formula	symmetry	case	functional	remark	result
In2Ga6Se7S	P3m1, no. 156	-	r2SCAN-L	-	directional harmonic mean hole mass ⟨1/m_h*⟩⁻¹ 0.336 m0
Pb2Hg2S3Se	R-3m, no. 166	-	r2SCAN+rVV10	doubtful: it includes the strain energy of another functional's geometry	ΔE_f -0.41 eV per atom
KAu	P-6m2, no. 187	-	PBEsol on HSE06 bands+SOC	-	direction-averaged μ_e at 300 K 65.42 cm²/(V s); ab-plane electron mobility μ_e at T = 300 K 37.62 cm²/(V s); μ_n (∥ c, T = 300 K) 121.0 cm²/(V s)
CdHgS2	I-42d, no. 122	+1.5% isotropic strain within the (100) plane	RS-DDH	-	computed minimum vertical band gap 1.067 eV
In2GaAlN2P2	Amm2	-	hybrid DFT (HSE06)	-	ΔE_f -0.22 eV per atom
Cd2OTe	I-42d, no. 122	-1.5% isotropic strain within the (001) plane	DFT (r2SCAN)	-	a-axis lattice constant 5.710 Å; unit-cell edge length c 11.59 Å; calculated density 6.480 g/cm3; mean distance to the closest neighbouring atom 2.370 Å; smallest first-neighbour distance of oxygen 2.216 Å; longest O bond length in the first coordination shell 2.216 Å
Ti2SSeTe2	Pm, no. 6	with the lattice vectors of Hf2SSeTe2	r2SCAN+D3(BJ)	-	minimum optical phonon frequency ω_min at the Γ point (imaginary modes negative) 85.42 cm^-1
In4Sb3As	Pm-3m, no. 221	-	PET-OMAD-S (machine-learned potential)	doubtful: the cell and its end members may not have kept one structure	formation energy referenced to the Fm-3m phases of InAs and InSb 25.77 meV per atom